Simulation summary

compound, space group, functional, heat of formation [eV atom⁻¹]
Ga2InTi, "P4/mmm, no. 123", PET-MAD-S 1.6 (machine-learned potential), -0.22
Al2LaMg6, "P4/mmm, no. 123", AM05, -0.12